Compound & Case & Method & Remark & Result \\
\hline
amorphous InGaZnO$_4$ with a low mass density of 4.75 g cm⁻³ & 24 Zn atoms, defect-free, quenched sample 3 & LAK on r2SCAN geometries & such values missed their lab check; a learned potential made the glass & mean size of the quadrupole coupling C_Q of ⁶⁷Zn (over all) 25.7 MHz; mean size of the quadrupole coupling C_Q of ⁶⁷Zn (over the 22 bonded to 4 O) 25.3 MHz \\
amorphous In-Ga-Zn oxide (In:Ga:Zn = 3:1:1) & 14 Zn atoms, defect-free, quenched sample 4 & r2SCAN with semicore states & such values missed their lab check; a learned potential made the glass & mean size of the quadrupole coupling C_Q of ⁶⁷Zn (over all) 19.9 MHz; mean size of the quadrupole coupling C_Q of ⁶⁷Zn (over the 10 bonded to 4 O) 20.8 MHz; mean size of the quadrupole coupling C_Q of ⁶⁷Zn (over the 4 bonded to 5 O) 17.7 MHz \\
amorphous multicomponent oxide with In, Ga and Zn cations in a mole ratio of 1:3:2 & 24 Zn atoms, defect-free, quenched sample 1 & DFT (r2SCAN) & such values missed their lab check; a learned potential made the glass & mean size of the quadrupole coupling C_Q of ⁶⁷Zn (over all) 21.4 MHz; mean size of the quadrupole coupling C_Q of ⁶⁷Zn (over the 19 bonded to 4 O) 22.2 MHz; mean size of the quadrupole coupling C_Q of ⁶⁷Zn (over the 5 bonded to 5 O) 18.4 MHz \\
amorphous multicomponent oxide with In, Ga and Zn cations in a mole ratio of 2:2:1 & 14 Zn atoms, defect-free, quenched sample 1 & HSE06 on r2SCAN geometries & such values missed their lab check; a learned potential made the glass & mean size of the quadrupole coupling C_Q of ⁶⁷Zn (over all) 21.4 MHz; mean size of the quadrupole coupling C_Q of ⁶⁷Zn (over the 11 bonded to 4 O) 23.7 MHz; mean size of the quadrupole coupling C_Q of ⁶⁷Zn (over the 3 bonded to 5 O) 12.7 MHz \\
amorphous In-Ga-Zn oxide (In:Ga:Zn = 3:2:1) & 12 Zn atoms, defect-free, quenched sample 2 & r2SCAN with semicore states & such values missed their lab check; a learned potential made the glass & mean size of the quadrupole coupling C_Q of ⁶⁷Zn (over all) 22.5 MHz; mean size of the quadrupole coupling C_Q of ⁶⁷Zn (over the 8 bonded to 4 O) 23.0 MHz; mean size of the quadrupole coupling C_Q of ⁶⁷Zn (over the 4 bonded to 5 O) 21.4 MHz \\
amorphous Ga-Zn oxide (Ga:Zn = 1:1) & 36 Zn atoms, defect-free, quenched sample 2 & LAK on r2SCAN geometries & such values missed their lab check; a learned potential made the glass & mean size of the quadrupole coupling C_Q of ⁶⁷Zn (over all) 22.8 MHz; mean size of the quadrupole coupling C_Q of ⁶⁷Zn (over the 30 bonded to 4 O) 22.3 MHz; mean size of the quadrupole coupling C_Q of ⁶⁷Zn (over the 5 bonded to 5 O) 21.5 MHz \\